Simulation summary

Within HSE06-D3(BJ)//r2SCAN+rVV10, the reaction GaBr* + 2 F* → Ga vacancy + GaF2Br(g) at a top Ga atom (originally bonded to 6 F) on GaF3(01-12) at its sixfold site (2.01 nm² cell) (remark: not checked against measurements) is found to have an energy cost of releasing the etch product from the surface into the gas phase of 3.93 eV.

Within r2SCAN+rVV10, the reaction HfBr4* → Hf vacancy + HfBr4(g) at a top Hf atom (originally bonded to 6 F; already out on the surface, 6.3 Å from its lattice site) on fluorinated monoclinic HfO2(-111), with 18.3 F per nm² (in a rebuilt form of the surface, 1.31 nm² cell) (remark: not checked against measurements; a state may be metastable; the surface has many rebuilt forms, and lower ones may exist; the surface is metastable, as it has a lower form) is found to have an energy cost of releasing the etch product from the surface into the gas phase of 2.25 eV.

The reaction Al(PEt3)* + 3 F* → Al vacancy + AlF3(PEt3)(g) at a top Al atom (originally bonded to 3 F and 3 O) on fluorinated α-Al2O3(0001), with 10.2 F per nm² (in a rebuilt form of the surface, 1.37 nm² cell) was studied in RPBE//r2SCAN+rVV10 (remark: not checked against measurements; the surface has many rebuilt forms, and lower ones may exist), where its energy cost of releasing the etch product from the surface into the gas phase equals 2.35 eV.

The reaction La(CH3CN)2* + 3 F* → La vacancy + LaF3(CH3CN)2(g) at a top La atom (originally bonded to 9 F) on LaF3(0001) slab (1.33 nm² surface cell) was studied in ωB97M-V//r2SCAN+rVV10 (remark: not checked against measurements; a state may be metastable), where its energy cost of releasing the etch product from the surface into the gas phase equals 5.56 eV.

The reaction Zr(NMe3)2* + 4 F* → ZrF4(NMe3)2(g) at the added Zr atom (originally bonded to 6 F) on β-ZrF4(100) with one added ZrF4 unit (1.54 nm² cell) was studied in ωB97M-V//r2SCAN+rVV10 (remark: not checked against measurements), where its energy cost of releasing the etch product from the surface into the gas phase equals 2.57 eV.

Within RPBE//r2SCAN+rVV10, the reaction La(acnac)2* + Cl* → La vacancy + LaCl(acnac)2(g) (acnac = 4-iminopent-2-en-2-olate) at a top La atom (originally bonded to 8 Cl) on LaCl3(10-10) slab (1.96 nm² surface cell) (remark: not checked against measurements) is found to have an energy cost of releasing the etch product from the surface into the gas phase of 0.98 eV.

Within HSE06-D3(BJ)//r2SCAN+rVV10, the reaction Al(TMEDA)* + 3 F* → Al vacancy + AlF3(TMEDA)(g) (TMEDA = tetramethylethylenediamine) at a top Al atom (originally bonded to 5 F) on α-AlF3(11-20) surface (1.39 nm² surface cell) (remark: not checked against measurements) is found to have an energy cost of releasing the etch product from the surface into the gas phase of 4.68 eV.

The reaction Sn(acnac)2* + 2 F* → Sn vacancy + SnF2(acnac)2(g) (acnac = 4-iminopent-2-en-2-olate) at a top Sn atom (originally bonded to 5 O and 1 F) on fluorinated (110) face of rutile-phase SnO2 carrying 9.3 fluorine atoms per square nanometer (1.29 nm² surface cell) was studied in r2SCAN+rVV10 (remark: not checked against measurements; a state may be metastable; crowded by its periodic images; sensitive to the slab's thickness), where its energy cost of releasing the etch product from the surface into the gas phase equals 4.03 eV.